DFT results

| Compound | Case | Theory | Remark | log10 of the net rate per site in s⁻¹ at 150 °C, ignoring competing reactions | log10 of the net rate per site in s⁻¹ at 250 °C, ignoring competing reactions | log10 of the net rate per site in s⁻¹ at 350 °C, ignoring competing reactions |
|---|---|---|---|---|---|---|
| amorphous HfO2 with 6.7 OH per nm² | reaction [C4H9S]* + InMe3 → Me* + [C4H9S]InMe2 (InMe3 = trimethylindium) at a full inhibitor layer of butanethiol (bound by BuSH + OH* → C4H9S* + H2O; 3.3 per nm²), 1.19 nm² cell, gas at 10 Pa | transition-state theory on r²SCAN+rVV10 | not checked against measurements; from a constrained structure, not a true saddle; one patch of a glass that a learned potential made; the products lie above the transition state; the separated products may be too high; with estimated vibrations | -1.6 | -0.9 | -1.0 |